Calculated properties

DFT (PBE) gives GaAlInP₂As (Cm) (remark: doubtful: it includes the strain energy of another functional's geometry) an energy of mixing from GaAl2P2As and GaIn2P2As in the Cm structure of 11.41 meV/atom.